Simulation summary

At the PBEsol level, AlGa3Bi4S8 (P-1) shows a ΔE_f of -0.55 eV/atom. According to PET-MAD-S 1.6 (machine-learned potential), Ta4VMo (P4/mmm) has a ΔE_f of -0.10 eV/atom. According to LDA, CsIBrF (No. 139) has a ΔE_f of -1.70 eV/atom. At the PBEsol level, AlGa₃SbAs₃ (No. 38) shows a ΔE_f of -0.25 eV/atom. At the PBEsol level, CuPdSrGe₂ (No. 119) shows a ΔE_f of -0.56 eV/atom. At the r2SCAN level, β-WO₃ (No. 60) shows a ΔE_f of -2.31 eV/atom. When WO3 (P21/c) is measured, the formation enthalpy is -200.84 kcal/mol (298 K). At the r2SCAN level, PtRu (No. 166) shows a ΔE_f of 0.09 eV/atom. At the HSE06 level, Ba₅S₄Te (No. 87) shows a ΔE_f of -2.21 eV/atom.